Simulation summary

Calculations on Sc$_3$NiC$_4$ [Immm, #71] (relaxed using the r2SCAN functional, a the shortest axis and c the longest) with LAK yield a ballistic-limit conductance per cross-sectional area, current crossing the (001) plane of 0.104 ×10¹⁵ S/m², a ballistic-limit conductance per cross-sectional area, current crossing the (100) plane of 0.326 ×10¹⁵ S/m², a ballistic-limit conductance per cross-sectional area, current crossing the (010) plane of 0.248 ×10¹⁵ S/m², a ballistic-limit conductance per cross-sectional area, current crossing the (110) plane of 0.293 ×10¹⁵ S/m², a ballistic-limit conductance per cross-sectional area, current crossing the (101) plane of 0.316 ×10¹⁵ S/m² and a ballistic-limit conductance per cross-sectional area, current crossing the (011) plane of 0.238 ×10¹⁵ S/m². Calculations on NbS [P-6m2] (r2SCAN structure) with r2SCAN+SOC yield a ballistic-limit conductance per cross-sectional area, current crossing the (0001) plane of 1.07 ×10¹⁵ S/m², a ballistic-limit conductance per cross-sectional area, current crossing the (10$\bar{1}$0) plane of 0.812 ×10¹⁵ S/m², a ballistic-limit conductance per cross-sectional area, current crossing the (11$\bar{2}$0) plane of 0.815 ×10¹⁵ S/m² and a ballistic-limit conductance per cross-sectional area, current crossing the (10$\bar{1}$1) plane of 0.940 ×10¹⁵ S/m². Calculations on IrGa$_2$ [Cmcm, #63] (r2SCAN-optimized geometry with lattice parameters a < c < b) with LAK yield a ballistic-limit conductance per cross-sectional area, current crossing the (111) plane of 0.533 ×10¹⁵ S/m². With r2SCAN meta-GGA, we obtain for LiPd [P$\bar{6}$m2, #187] (crystal structure from r2SCAN) a ballistic-limit conductance per cross-sectional area, current crossing the (0001) plane of 0.257 ×10¹⁵ S/m², a ballistic-limit conductance per cross-sectional area, current crossing the (10$\bar{1}$0) plane of 0.722 ×10¹⁵ S/m², a ballistic-limit conductance per cross-sectional area, current crossing the (11$\bar{2}$0) plane of 0.768 ×10¹⁵ S/m² and a ballistic-limit conductance per cross-sectional area, current crossing the (10$\bar{1}$1) plane of 0.649 ×10¹⁵ S/m². Calculations on ZrP [Fm-3m] (r2SCAN structure) with LAK yield a ballistic-limit conductance per cross-sectional area, current crossing the (001) plane of 0.698 ×10¹⁵ S/m², a ballistic-limit conductance per cross-sectional area, current crossing the (110) plane of 0.795 ×10¹⁵ S/m² and a ballistic-limit conductance per cross-sectional area, current crossing the (111) plane of 0.839 ×10¹⁵ S/m². Calculations on LaZn$_2$Al$_2$ [I4/mmm, #139] (crystal structure from r2SCAN) with r2SCAN+SOC yield a ballistic-limit conductance per cross-sectional area, current crossing the (001) plane of 0.357 ×10¹⁵ S/m², a ballistic-limit conductance per cross-sectional area, current crossing the (100) plane of 0.477 ×10¹⁵ S/m², a ballistic-limit conductance per cross-sectional area, current crossing the (110) plane of 0.445 ×10¹⁵ S/m², a ballistic-limit conductance per cross-sectional area, current crossing the (101) plane of 0.470 ×10¹⁵ S/m² and a ballistic-limit conductance per cross-sectional area, current crossing the (111) plane of 0.442 ×10¹⁵ S/m². With HSE06 hybrid DFT, we obtain for CaBe2Ge2-type LaIr$_2$Si$_2$ (crystal structure from r2SCAN) a ballistic-limit conductance per cross-sectional area, current crossing the (001) plane of 0.223 ×10¹⁵ S/m², a ballistic-limit conductance per cross-sectional area, current crossing the (100) plane of 0.568 ×10¹⁵ S/m², a ballistic-limit conductance per cross-sectional area, current crossing the (110) plane of 0.561 ×10¹⁵ S/m², a ballistic-limit conductance per cross-sectional area, current crossing the (101) plane of 0.546 ×10¹⁵ S/m² and a ballistic-limit conductance per cross-sectional area, current crossing the (111) plane of 0.548 ×10¹⁵ S/m². With r2SCAN+SOC, we obtain for BaRhIn2 [Cmcm] (r2SCAN structure, axes a < c < b) a ballistic-limit conductance per cross-sectional area, current crossing the (111) plane of 0.392 ×10¹⁵ S/m². With DFT (PBEsol), we obtain for CaCdSn [P-62m] (r2SCAN structure) a ballistic-limit conductance per cross-sectional area, current crossing the (0001) plane of 0.0916 ×10¹⁵ S/m², a ballistic-limit conductance per cross-sectional area, current crossing the (10$\bar{1}$0) plane of 0.118 ×10¹⁵ S/m², a ballistic-limit conductance per cross-sectional area, current crossing the (11$\bar{2}$0) plane of 0.118 ×10¹⁵ S/m² and a ballistic-limit conductance per cross-sectional area, current crossing the (10$\bar{1}$1) plane of 0.108 ×10¹⁵ S/m². Calculations on CaPb [P4/mmm, #123] (crystal structure from r2SCAN) with HSE06 hybrid DFT (remark: the lattice has imaginary phonons at 295 K in one or more functionals) yield a ballistic-limit conductance per cross-sectional area, current crossing the (001) plane of 0.216 ×10¹⁵ S/m², a ballistic-limit conductance per cross-sectional area, current crossing the (100) plane of 0.557 ×10¹⁵ S/m², a ballistic-limit conductance per cross-sectional area, current crossing the (110) plane of 0.648 ×10¹⁵ S/m², a ballistic-limit conductance per cross-sectional area, current crossing the (101) plane of 0.489 ×10¹⁵ S/m² and a ballistic-limit conductance per cross-sectional area, current crossing the (111) plane of 0.602 ×10¹⁵ S/m². Calculations on ScCd3 [P63/mmc] (r2SCAN structure) with r2SCAN+SOC yield a ballistic-limit conductance per cross-sectional area, current crossing the (0001) plane of 0.532 ×10¹⁵ S/m², a ballistic-limit conductance per cross-sectional area, current crossing the (10$\bar{1}$0) plane of 0.495 ×10¹⁵ S/m², a ballistic-limit conductance per cross-sectional area, current crossing the (11$\bar{2}$0) plane of 0.504 ×10¹⁵ S/m² and a ballistic-limit conductance per cross-sectional area, current crossing the (10$\bar{1}$1) plane of 0.532 ×10¹⁵ S/m². With r2SCAN meta-GGA, we obtain for Y$_3$Ge$_4$ [Cmcm, #63] (relaxed using the r2SCAN functional, a the shortest axis and c the longest) a ballistic-limit conductance per cross-sectional area, current crossing the (111) plane of 0.280 ×10¹⁵ S/m². Calculations on hexagonal VB$_2$ (crystal structure from r2SCAN) with DFT (PBEsol) yield a ballistic-limit conductance per cross-sectional area, current crossing the (0001) plane of 1.17 ×10¹⁵ S/m², a ballistic-limit conductance per cross-sectional area, current crossing the (10$\bar{1}$0) plane of 1.01 ×10¹⁵ S/m², a ballistic-limit conductance per cross-sectional area, current crossing the (11$\bar{2}$0) plane of 1.02 ×10¹⁵ S/m² and a ballistic-limit conductance per cross-sectional area, current crossing the (10$\bar{1}$1) plane of 1.06 ×10¹⁵ S/m². Calculations on Lu$_3$Ge$_4$ [Cmcm, #63] (relaxed using the r2SCAN functional, a the shortest axis and c the longest) with LAK yield a ballistic-limit conductance per cross-sectional area, current crossing the (111) plane of 0.311 ×10¹⁵ S/m². Calculations on rock-salt SnP [Fm-3m] (r2SCAN structure) with HSE06 hybrid DFT yield a ballistic-limit conductance per cross-sectional area, current crossing the (001) plane of 0.729 ×10¹⁵ S/m², a ballistic-limit conductance per cross-sectional area, current crossing the (110) plane of 0.831 ×10¹⁵ S/m² and a ballistic-limit conductance per cross-sectional area, current crossing the (111) plane of 0.873 ×10¹⁵ S/m². Calculations on L12 NbRu$_3$ (crystal structure from r2SCAN) with r2SCAN+SOC yield a ballistic-limit conductance per cross-sectional area, current crossing the (001) plane of 1.51 ×10¹⁵ S/m², a ballistic-limit conductance per cross-sectional area, current crossing the (110) plane of 1.51 ×10¹⁵ S/m² and a ballistic-limit conductance per cross-sectional area, current crossing the (111) plane of 1.53 ×10¹⁵ S/m². With LAK, we obtain for MnP-type NiSi [Pnma, #62] (remark: not checked against measurements) a ballistic-limit conductance per cross-sectional area, current crossing the (001) plane of 0.510 ×10¹⁵ S/m², a ballistic-limit conductance per cross-sectional area, current crossing the (100) plane of 0.631 ×10¹⁵ S/m², a ballistic-limit conductance per cross-sectional area, current crossing the (010) plane of 0.559 ×10¹⁵ S/m², a ballistic-limit conductance per cross-sectional area, current crossing the (110) plane of 0.599 ×10¹⁵ S/m², a ballistic-limit conductance per cross-sectional area, current crossing the (101) plane of 0.619 ×10¹⁵ S/m² and a ballistic-limit conductance per cross-sectional area, current crossing the (011) plane of 0.559 ×10¹⁵ S/m². With DFT (PBEsol), we obtain for YCoAl2 [Cmcm] (r2SCAN structure, axes a < c < b) a ballistic-limit conductance per cross-sectional area, current crossing the (111) plane of 0.617 ×10¹⁵ S/m². With r2SCAN+SOC, we obtain for B11 ZrAg [P4/nmm] (r2SCAN structure) a ballistic-limit conductance per cross-sectional area, current crossing the (001) plane of 0.467 ×10¹⁵ S/m², a ballistic-limit conductance per cross-sectional area, current crossing the (100) plane of 0.601 ×10¹⁵ S/m², a ballistic-limit conductance per cross-sectional area, current crossing the (110) plane of 0.575 ×10¹⁵ S/m², a ballistic-limit conductance per cross-sectional area, current crossing the (101) plane of 0.582 ×10¹⁵ S/m² and a ballistic-limit conductance per cross-sectional area, current crossing the (111) plane of 0.575 ×10¹⁵ S/m². Calculations on La$_2$Zn$_5$Pb [Cmcm, #63] (r2SCAN-optimized geometry with lattice parameters a < c < b) with DFT (PBEsol) yield a ballistic-limit conductance per cross-sectional area, current crossing the (111) plane of 0.331 ×10¹⁵ S/m². Calculations on Ti$_2$SnC MAX phase [P6$_3$/mmc, #194] with HSE06 hybrid DFT (remark: not checked against measurements) yield a ballistic-limit conductance per cross-sectional area, current crossing the (0001) plane of 0.314 ×10¹⁵ S/m², a ballistic-limit conductance per cross-sectional area, current crossing the (10$\bar{1}$0) plane of 0.640 ×10¹⁵ S/m², a ballistic-limit conductance per cross-sectional area, current crossing the (11$\bar{2}$0) plane of 0.642 ×10¹⁵ S/m², a ballistic-limit conductance per cross-sectional area, current crossing the (10$\bar{1}$1) plane of 0.643 ×10¹⁵ S/m² and an orientation-averaged ballistic conductance per unit area of 0.572 ×10¹⁵ S/m². With DFT (PBEsol), we obtain for Pb [Fm-3m] (remark: not checked against measurements; the lattice has imaginary phonons at 295 K in one or more functionals) a ballistic-limit conductance per cross-sectional area, current crossing the (001) plane of 0.990 ×10¹⁵ S/m², a ballistic-limit conductance per cross-sectional area, current crossing the (110) plane of 0.896 ×10¹⁵ S/m², a ballistic-limit conductance per cross-sectional area, current crossing the (111) plane of 0.945 ×10¹⁵ S/m² and an orientation-averaged ballistic conductance per unit area of 0.943 ×10¹⁵ S/m². Calculations on NiPdTe [Pnma, #62] (r2SCAN-relaxed structure, b < c < a) with r2SCAN meta-GGA yield a ballistic-limit conductance per cross-sectional area, current crossing the (001) plane of 0.416 ×10¹⁵ S/m², a ballistic-limit conductance per cross-sectional area, current crossing the (100) plane of 0.393 ×10¹⁵ S/m², a ballistic-limit conductance per cross-sectional area, current crossing the (010) plane of 0.570 ×10¹⁵ S/m², a ballistic-limit conductance per cross-sectional area, current crossing the (110) plane of 0.530 ×10¹⁵ S/m², a ballistic-limit conductance per cross-sectional area, current crossing the (101) plane of 0.404 ×10¹⁵ S/m² and a ballistic-limit conductance per cross-sectional area, current crossing the (011) plane of 0.521 ×10¹⁵ S/m². Calculations on PbTa$_3$S$_6$ [P6$_3$/mcm, #193] (crystal structure from r2SCAN) with r2SCAN+SOC yield a ballistic-limit conductance per cross-sectional area, current crossing the (0001) plane of 0.0484 ×10¹⁵ S/m², a ballistic-limit conductance per cross-sectional area, current crossing the (10$\bar{1}$0) plane of 0.238 ×10¹⁵ S/m², a ballistic-limit conductance per cross-sectional area, current crossing the (11$\bar{2}$0) plane of 0.240 ×10¹⁵ S/m² and a ballistic-limit conductance per cross-sectional area, current crossing the (10$\bar{1}$1) plane of 0.226 ×10¹⁵ S/m². Calculations on CuAu-type MgIn (crystal structure from r2SCAN) with DFT (PBEsol) yield a ballistic-limit conductance per cross-sectional area, current crossing the (001) plane of 0.873 ×10¹⁵ S/m², a ballistic-limit conductance per cross-sectional area, current crossing the (100) plane of 0.946 ×10¹⁵ S/m², a ballistic-limit conductance per cross-sectional area, current crossing the (110) plane of 1.03 ×10¹⁵ S/m², a ballistic-limit conductance per cross-sectional area, current crossing the (101) plane of 0.930 ×10¹⁵ S/m² and a ballistic-limit conductance per cross-sectional area, current crossing the (111) plane of 1.01 ×10¹⁵ S/m². With DFT (PBEsol), we obtain for Mo$_2$CoB$_2$ [Immm, #71] (relaxed using the r2SCAN functional, a the shortest axis and c the longest) a ballistic-limit conductance per cross-sectional area, current crossing the (001) plane of 0.578 ×10¹⁵ S/m², a ballistic-limit conductance per cross-sectional area, current crossing the (100) plane of 0.710 ×10¹⁵ S/m², a ballistic-limit conductance per cross-sectional area, current crossing the (010) plane of 0.787 ×10¹⁵ S/m², a ballistic-limit conductance per cross-sectional area, current crossing the (110) plane of 0.731 ×10¹⁵ S/m², a ballistic-limit conductance per cross-sectional area, current crossing the (101) plane of 0.693 ×10¹⁵ S/m² and a ballistic-limit conductance per cross-sectional area, current crossing the (011) plane of 0.739 ×10¹⁵ S/m². Calculations on YCo2Si2 [I4/mmm] with r2SCAN+SOC (remark: not checked against measurements) yield a ballistic-limit conductance per cross-sectional area, current crossing the (001) plane of 0.594 ×10¹⁵ S/m², a ballistic-limit conductance per cross-sectional area, current crossing the (100) plane of 0.438 ×10¹⁵ S/m², a ballistic-limit conductance per cross-sectional area, current crossing the (110) plane of 0.426 ×10¹⁵ S/m², a ballistic-limit conductance per cross-sectional area, current crossing the (101) plane of 0.470 ×10¹⁵ S/m², a ballistic-limit conductance per cross-sectional area, current crossing the (111) plane of 0.451 ×10¹⁵ S/m² and an orientation-averaged ballistic conductance per unit area of 0.502 ×10¹⁵ S/m². Calculations on K [Cmcm] (r2SCAN structure, axes a < b < c) with r2SCAN meta-GGA (remark: in the main functional it relaxed into a higher symmetry) yield a ballistic-limit conductance per cross-sectional area, current crossing the (111) plane of 0.326 ×10¹⁵ S/m². Calculations on Ca$_3$Pd [Pnma, #62] (r2SCAN-relaxed structure, c < a < b) with r2SCAN meta-GGA yield a ballistic-limit conductance per cross-sectional area, current crossing the (001) plane of 0.302 ×10¹⁵ S/m², a ballistic-limit conductance per cross-sectional area, current crossing the (100) plane of 0.279 ×10¹⁵ S/m², a ballistic-limit conductance per cross-sectional area, current crossing the (010) plane of 0.231 ×10¹⁵ S/m², a ballistic-limit conductance per cross-sectional area, current crossing the (110) plane of 0.267 ×10¹⁵ S/m², a ballistic-limit conductance per cross-sectional area, current crossing the (101) plane of 0.282 ×10¹⁵ S/m² and a ballistic-limit conductance per cross-sectional area, current crossing the (011) plane of 0.283 ×10¹⁵ S/m². With r2SCAN meta-GGA, we obtain for HfIrGe [Pnma, #62] (r2SCAN-optimized geometry with lattice parameters b < a < c) a ballistic-limit conductance per cross-sectional area, current crossing the (111) plane of 0.385 ×10¹⁵ S/m². With r2SCAN meta-GGA, we obtain for CaPt2 [P63/mmc] (r2SCAN structure) a ballistic-limit conductance per cross-sectional area, current crossing the (0001) plane of 0.320 ×10¹⁵ S/m², a ballistic-limit conductance per cross-sectional area, current crossing the (10$\bar{1}$0) plane of 0.354 ×10¹⁵ S/m², a ballistic-limit conductance per cross-sectional area, current crossing the (11$\bar{2}$0) plane of 0.368 ×10¹⁵ S/m² and a ballistic-limit conductance per cross-sectional area, current crossing the (10$\bar{1}$1) plane of 0.359 ×10¹⁵ S/m². With DFT (PBEsol), we obtain for Li$_2$RhGa [F$\bar{4}$3m, #216] (crystal structure from r2SCAN) a ballistic-limit conductance per cross-sectional area, current crossing the (001) plane of 0.809 ×10¹⁵ S/m², a ballistic-limit conductance per cross-sectional area, current crossing the (110) plane of 0.766 ×10¹⁵ S/m² and a ballistic-limit conductance per cross-sectional area, current crossing the (111) plane of 0.766 ×10¹⁵ S/m².